r2SCAN run on CaP2Zn2 [P-3m1, No. 164] finished: averaged LO-phonon energy ELO = 40 meV
r2SCAN run on Ca2GaInS5 [Cmc21, No. 36] (remark: signs depend on the cell's orientation) finished: e15 component of the piezoelectric stress tensor = 0.29 C/m2, e24 component of the piezoelectric stress tensor = 0.26 C/m2, e31 component of the piezoelectric stress tensor = 0.27 C/m2, e32 component of the piezoelectric stress tensor = 0.83 C/m2, e33 component of the piezoelectric stress tensor = 0.35 C/m2
r2SCAN run on HfOTi2 [Cmmm, No. 65] finished: electron-phonon interaction constant λel-ph = 0.29, partial λ of the lowest three phonon branches relative to λ_tot = 31 %, superconducting transition temperature = 0.00 K, Tc (anisotropic) = 0.10 K, renormalized Sommerfeld coefficient γ0(1 + λep) = 5.9 mJ/(K² mol of formula units), N(EF) for both spins = 0.49 per eV per atom
r2SCAN+U run on Ag2CrF7Ni weberite, at 300 kelvin finished: phonon thermal conductivity (κph) = 1.3 W/mK, κ_lat without phonon-isotope scattering = 1.3 W/mK, lattice thermal conductivity at a grain size of 100 nm = 1.2 W/mK, lattice thermal diffusivity (D_lat) = 0.46 mm²/s, CV per unit volume = 2.74 MJ/(m³ K), heat-capacity-weighted anharmonic phonon linewidth as a percentage of frequency = 7.2
r2SCAN+U run on AsFeO6V [P42nm, No. 102], at 300 kelvin finished: median heat-carrier MFP = 42 nm, v_median of heat-carrying phonons = 4.4 km/s, median phonon scattering time for heat-carrying modes = 8.1 ps
r2SCAN run on InLaS3 [Pnma, No. 62], at 600 kelvin finished: median heat-carrier MFP = 7.5 nm, v_median of heat-carrying phonons = 2.4 km/s, median phonon scattering time for heat-carrying modes = 2.9 ps
r2SCAN + spin-orbit coupling run on Ca2OP2Sr2 [I4/mmm, No. 139] finished: intrinsic S at T = 900 K (DOS scattering model) = -808 μV/K
r2SCAN+rVV10 run on Rb2TiP2 [Ibam], at 300 K finished: frequency at 50% cumulative lattice thermal conductivity for 100 nm grains = 83 cm-1, frequency at 90% cumulative lattice thermal conductivity for 100 nm grains = 356 cm-1
r2SCAN+rVV10 run on MoS4Se4W3 [P3m1, No. 156] (remark: without LO-TO splitting) finished: highest-frequency Γ mode without LO–TO splitting = 431 cm-1
r2SCAN+U run on NiO6RhSr2 [I4/m, No. 87], at 300 kelvin finished: phonon frequency below which 50% of the heat is carried = 88 cm-1, phonon frequency below which 90% of the heat is carried = 364 cm-1
r2SCAN run on AlGaMgO4 [P4122, No. 91] finished: peak electromechanical coupling k² of the shear thickness mode = 0.0 %, largest thin-film piezoelectric coefficient e31,f = 0.01 C/m2, maximum thin-film energy harvesting figure of merit = 0 GPa
r2SCAN+rVV10 and r2SCAN run on C8H6CdClN3O3S [P21, No. 4] finished: single-crystal elastic constant C44 = 1.5 GPa, single-crystal elastic constant C55 = 30.9 GPa, single-crystal elastic constant C66 = 8.7 GPa, single-crystal elastic constant C15 = 13.1 GPa, single-crystal elastic constant C25 = 4.1 GPa, single-crystal elastic constant C35 = 18.7 GPa
r2SCAN run on barium metatantalate (BaTa2O6) [C2/m, No. 12], at 300 kelvin finished: κ_lat (a axis) = 4.0 W/mK, lattice thermal conductivity along the b axis = 6.9 W/mK, lattice thermal conductivity κl in the c direction = 2.8 W/mK
r2SCAN+U run on Li2VSiO5 [P4/nmm] finished: rms vibrational amplitude of oxygen in the c direction at 298 K = 0.085 Å, rms thermal displacement of O atoms normal to the c axis at 298 K = 0.096 Å
r2SCAN run on rubidium niobate (RbNbO3) [P4mm, No. 99] finished: cV(298 K) = 0.441 J/g·K
HSE06 + spin-orbit coupling run on Ag3Hg2In3Te8 [P-4, No. 81], conduction electrons finished: peak τ-scaled power factor σS²/τ at 300 K under the constraint abs(S) ≥ 100 μV K⁻¹ = 0.86 ×10¹⁰ W/(m K² s), peak τ-scaled power factor σS²/τ at 600 K under the constraint abs(S) ≥ 100 μV K⁻¹ = 2.4 ×10¹⁰ W/(m K² s), peak τ-scaled power factor σS²/τ at 900 K under the constraint abs(S) ≥ 100 μV K⁻¹ = 5.9 ×10¹⁰ W/(m K² s)
HSE06 + spin-orbit coupling run on Au2Ba4O8Sr [I4/mmm, No. 139], p-type carriers finished: absolute Seebeck coefficient S(T = 600 K) at doping level N = 1e+18 cm⁻³ = 735 μV/K, absolute Seebeck coefficient S(T = 600 K) at doping level N = 1e+19 cm⁻³ = 537 μV/K, absolute Seebeck coefficient S(T = 600 K) at doping level N = 1e+20 cm⁻³ = 341 μV/K, absolute Seebeck coefficient S(T = 600 K) at doping level N = 1e+21 cm⁻³ = 162 μV/K
r2SCAN+U run on double perovskite MnNd2NiO6, at 300 kelvin finished: κL along a in a single 100 nm grain = 3.8 W/mK, intragrain lattice thermal conductivity along b for a grain size of 100 nm = 3.3 W/mK, single-grain lattice thermal conductivity κl (c axis, 100 nm grain) = 3.8 W/mK
r2SCAN run on BaF6SnZn [P3, No. 143] finished: single-crystal elastic constant C15 = 3.5 GPa
r2SCAN + spin-orbit coupling run on Ca2Zr3O8 [C2/m], holes finished: absolute Seebeck coefficient S(T = 900 K) at doping level N = 1e+18 cm⁻³ = 838 μV/K, absolute Seebeck coefficient S(T = 900 K) at doping level N = 1e+19 cm⁻³ = 640 μV/K, absolute Seebeck coefficient S(T = 900 K) at doping level N = 1e+20 cm⁻³ = 442 μV/K, absolute Seebeck coefficient S(T = 900 K) at doping level N = 1e+21 cm⁻³ = 244 μV/K
HSE06 + spin-orbit coupling run on MoSe16W7 [P-6m2, No. 187], p-type carriers finished: absolute Seebeck coefficient S(T = 600 K) at doping level N = 1e+18 cm⁻³ = 603 μV/K, absolute Seebeck coefficient S(T = 600 K) at doping level N = 1e+19 cm⁻³ = 406 μV/K, absolute Seebeck coefficient S(T = 600 K) at doping level N = 1e+20 cm⁻³ = 216 μV/K, absolute Seebeck coefficient S(T = 600 K) at doping level N = 1e+21 cm⁻³ = 67 μV/K
r2SCAN + spin-orbit coupling run on C5H4Cl2Cu3N3 [P21/m], electrons (remark: The undoped crystal's own electrons and holes change the coefficient by 10 μV/K or more up to 10¹⁸ per cm³ at 600 K and up to 10¹⁹ at 900 K, and the second set's often at heavier doping and lower temperature too. Those values hang on the gap, and on giving electrons and holes the same relaxation time. r2SCAN usually makes a gap too narrow. HSE06 gives these bands a gap of 2.11 eV) finished: max. power factor/τ (T = 300 K) = 5.9 ×10¹⁰ W/(m K² s), max. power factor/τ (T = 600 K) = 9.5 ×10¹⁰ W/(m K² s), max. power factor/τ (T = 900 K) = 11 ×10¹⁰ W/(m K² s)
r2SCAN + spin-orbit coupling run on olivine lithium magnesium orthophosphate, p-type carriers finished: absolute Seebeck coefficient S(T = 600 K) at doping level N = 1e+18 cm⁻³ = 759 μV/K, absolute Seebeck coefficient S(T = 600 K) at doping level N = 1e+19 cm⁻³ = 561 μV/K, absolute Seebeck coefficient S(T = 600 K) at doping level N = 1e+20 cm⁻³ = 364 μV/K, absolute Seebeck coefficient S(T = 600 K) at doping level N = 1e+21 cm⁻³ = 183 μV/K
r2SCAN run on As2CaHfO8 [I-4m2, No. 119], at 600 kelvin finished: frequency at 50% cumulative lattice thermal conductivity for 100 nm grains = 81 cm-1, frequency at 90% cumulative lattice thermal conductivity for 100 nm grains = 275 cm-1
r2SCAN + spin-orbit coupling run on Ba3Ca2SrTe6 [C2/m, No. 12], p-type carriers finished: max. power factor/τ (T = 300 K) = 5.5 ×10¹⁰ W/(m K² s), max. power factor/τ (T = 600 K) = 15 ×10¹⁰ W/(m K² s), max. power factor/τ (T = 900 K) = 25 ×10¹⁰ W/(m K² s)
r2SCAN+U run on Y2NiTiO6 [P21/c], at 600 K finished: median heat-carrier MFP = 20 nm, v_median of heat-carrying phonons = 3.5 km/s, median phonon scattering time for heat-carrying modes = 4.3 ps
HSE06 run on olivine-type calcium thiosilicate finished: high-frequency dielectric constant ε∞ = 3.95, n = 1.99, refractive index anisotropy (Δn) = 0.067, sub-bandgap reflectance = 0.109, electronic polarizability = 20.5 Å³ per formula unit
HSE06 + spin-orbit coupling run on TiSnO3 [P21/m], electrons finished: absolute Seebeck coefficient S(T = 300 K) at doping level N = 1e+18 cm⁻³ = -714 μV/K, absolute Seebeck coefficient S(T = 300 K) at doping level N = 1e+19 cm⁻³ = -516 μV/K, absolute Seebeck coefficient S(T = 300 K) at doping level N = 1e+20 cm⁻³ = -321 μV/K, absolute Seebeck coefficient S(T = 300 K) at doping level N = 1e+21 cm⁻³ = -152 μV/K
r2SCAN run on In3S5Tl [C2/m, No. 12] finished: one-dimensional rms displacement of Tl atoms at 0 K = 0.051 Å, one-dimensional rms displacement of In atoms at 0 K = 0.044 Å, one-dimensional rms displacement of S atoms at 0 K = 0.055 Å
HSE06 run on platinum disulphide (PtS2) [P63mc, No. 186] finished: high-frequency dielectric constant ε∞ = 11.2, n = 3.35, refractive index anisotropy (Δn) = 1.193, sub-bandgap reflectance = 0.292, electronic polarizability = 10.7 Å³ per formula unit
HSE06 + spin-orbit coupling run on AsMgSbSr2 [Cmc21, No. 36], p-type carriers finished: max. power factor/τ (T = 300 K) = 5.4 ×10¹⁰ W/(m K² s), max. power factor/τ (T = 600 K) = 15 ×10¹⁰ W/(m K² s), max. power factor/τ (T = 900 K) = 24 ×10¹⁰ W/(m K² s)
r2SCAN run on MgSc2O4 [Fd-3m], at 600 K finished: third-order force as a percentage of the second-order force for classical thermal displacements = 20, percentage contribution of four-phonon processes to the scattering of heat-carrying phonons = 7, percentage of lattice thermal conductivity from wave-like tunnelling = 8